Crystal & Space group & System & Method & Remark & Result & expt. \\
\hline
InBAsSb & P3m1 & - & PW91 & without LO-TO splitting & highest-frequency Γ mode without LO–TO splitting 564 cm^-1 & - \\
cubic diamond (carbon) & - & - & AIREBO (force field) & without LO-TO splitting & highest-frequency Γ mode without LO–TO splitting 1628 cm^-1 & highest zone-centre phonon = 1332 cm⁻¹ (diamond, single crystal, Raman) \\
GaAlAs2 & P3m1 & - & GGA-PBEsol & without LO-TO splitting & highest-frequency Γ mode without LO–TO splitting 354 cm^-1 & - \\
vanadium ditelluride & - & 2D form & GGA-PBE & doubtful & mean density of states in a window of roughly ±0.2 eV centred on E$_F$ 0.605 states/eV per atom; spin polarization P close to the Fermi level 8.83 % & - \\
fluorite-type MgF2 & Fm-3m & - & GLLB-SC & - & computed band-gap energy 11.6 eV & MgF2 (P42/mnm): optical gap = 11.8 eV (single crystal) \\
TaVS$_8$ & No. 89 & lattice fixed to that of TaNbS$_8$ & HSE & - & computed band-gap energy 0.0 eV & - \\
ZrMoC$_2$ & No. 123 & +2.25% [001] uniaxial strain & PET-OMAD-S (machine-learned potential) & - & strain energy 8.869 meV per atom; σ (uniaxial, tension positive) 10.61 GPa & - \\
RbLaV$_2$O$_7$ & No. 123 & - & PBE+U & - & cell volume per atom 14 A^3/atom & - \\
ZrPtS$_2$Se$_2$ & No. 10 & - & PBE+D3(BJ) & - & ΔE$_f$ -0.9 eV/atom & - \\
LiBeAs & No. 129 & - & AM05 & doubtful: it includes the strain energy of another functional's geometry & ΔE$_f$ -0.5 eV/atom & - \\
In$_2$TeS & No. 69 & - & MACE-MPA-0 (machine-learned potential) & - & ΔE$_f$ -0.4 eV/atom & - \\
FeAs & P63/mmc & - & SCAN & not the ground state & magnetization M 0.9 μ_B/atom & - \\
rock-salt strontium sulphide & - & uniaxial strain ∥ [001]: +3%, transverse dimensions constant & r²SCAN & - & mean distance to the closest neighbouring atom 3.022 Å; shortest bond length from S to its first coordination sphere 3.022 Å; maximum first-shell S–neighbour separation r$_{max}$ 3.112 Å & - \\
PtNi$_3$ & No. 47 & - & DFT-LDA & - & mean density of states in a window of roughly ±0.2 eV centred on E$_F$ 1.658 states/eV per atom; average electron speed at the Fermi level 2.217 10⁵ m/s; spin polarization P close to the Fermi level -59.64 %; largest on-site spin moment 0.633 μ_B & - \\
SrAl$_4$ & No. 139 & - & GGA-PBEsol & without LO-TO splitting & highest-frequency Γ mode without LO–TO splitting 372 cm^-1 & - \\
ZrPCl & No. 115 & - & TPSS & - & m$_h$* (harmonic average over directions) 0.832 m₀ & - \\
Hg$_2$SSe & No. 156 & +1% [0001] uniaxial strain & r²SCAN & - & cell volume per atom 28 A^3/atom & - \\
PbSnO$_2$ & - & 2D form, uniaxially strained by -0.75% along a shortest lattice vector & DFT-LDA & doubtful & electron affinity (EA) 3.1 eV & - \\
zinc metasilicate & No. 12 & +2% [010] uniaxial strain & rigid-ion Morse (force field) & doubtful: it relaxed to a cell whose proportions differ from the given one's by over 8% & strain energy 2.511 meV per atom; σ (uniaxial, tension positive) 3.566 GPa & - \\
Ge$_3$SiO$_8$ & No. 12 & -2.4% [100] uniaxial strain & rigid-ion Morse (force field) & - & cell volume per atom 9 A^3/atom & - \\
ε-Ag$_3$Sn & - & - & GGA-PBEsol & - & mean density of states in a window of roughly ±0.2 eV centred on E$_F$ 0.276 states/eV per atom & - \\
Na2PtH6 & Fm-3m & +1% biaxial strain in the (001) plane & GGA-PBEsol & - & softest optical mode frequency at q = 0 (negative if unstable) 135.9 cm^-1; one-third of the trace of the high-frequency dielectric tensor 3.397; mean long-wavelength refractive index 1.843; birefringence (n$_e$ − n$_o$) 0.001 & - \\
W2Se3S & - & sheet, +1% uniaxial strain along a shortest lattice vector & HSE06@PBE & - & IP 5.4 eV & - \\
RhAl7 & Pmmm & - & MACE-MPA-0 (machine-learned potential) & - & cell volume per atom 16 A^3/atom & - \\